Simulation summary

With r2SCAN, we obtain for FeCo2PtN (P4/mmm) (at 3 GPa) a DOS within ~0.2 eV of E_F of 0.527 states/eV per atom, a spin polarisation near the Fermi level of -68.09 % and a maximum local spin moment of 2.925 μ_B.